tetragonal As2 Ba2 Mn1 O2 Zn2 (I4/mmm), opposite spins on successive (101) layers by N12 → N(E) within ~0.4 eV of EF 0.321 states/eV per atom, maximum spin magnetic moment on a single atom 3.900 Bohr magnetons
triclinic As3 Cl3 S2 Se1 (P1), P1 site ordering, fraction of unlike pairs = 40% by rVV10 → N(E) within ~0.4 eV of EF 0.299 states/eV per atom, E − E(R3 ordering) 74.00 meV/atom
trigonal S6 Se2 V1 W3 (P3m1) by r2SCAN → N(E) within ~0.4 eV of EF 0.105 states/eV per atom, spin polarization near EF -33.88 %, maximum spin magnetic moment on a single atom 0.950 Bohr magnetons
trigonal S7 Se1 Sn2 Ta2 (P3m1), shear strain of +3% between the [11-20] and [1-100] directions by r2SCAN → N(E) within ~0.4 eV of EF 0.301 states/eV per atom
orthorhombic Ga2 Rh2 U1 (Fmmm) by PBEsol → N(E) within ~0.4 eV of EF 1.518 states/eV per atom, maximum spin magnetic moment on a single atom 2.017 Bohr magnetons
orthorhombic Al1 Cu6 Ti5 (Immm) by optB88-vdW+SOC → N(E) within ~0.4 eV of EF 0.933 states/eV per atom, maximum spin magnetic moment on a single atom 0.827 Bohr magnetons, maximum absolute m_orb over all atomic sites 0.007 Bohr magnetons
trigonal Cu1 Ni2 Sc3 (P-3m1), -2.4% biaxial (0001) strain at constant perpendicular cell length by HISS → N(E) within ~0.4 eV of EF 0.479 states/eV per atom, energy difference ΔE with respect to the unstrained lattice 15.54 meV/atom, average in-plane stress (σxx + σyy)/2 (tensile > 0) -6.746 GPa
monoclinic Mg2 Rh4 Si3 Sn1 Y2 (C2/m), P-1 site ordering, fraction of unlike pairs = 46% by HISS → N(E) within ~0.4 eV of EF 0.332 states/eV per atom
monoclinic Ba1 Mo2 O5 (C2/m), at the lattice parameters of BaTi2O5 by r2SCAN → N(E) within ~0.4 eV of EF 0.360 states/eV per atom
tetragonal Au1 Cu1 In1 Ni1 (P4_222) by r2SCAN-L → N(E) within ~0.4 eV of EF 0.418 states/eV per atom
monoclinic Ag1 Al1 Te2 (Cm) by WC → N(E) within ~0.4 eV of EF 0.184 states/eV per atom
monoclinic As2 Sb2 Te3 (Pm), P = 6 GPa by rev-vdW-DF2 (remark: doubtful) → N(E) within ~0.4 eV of EF 0.228 states/eV per atom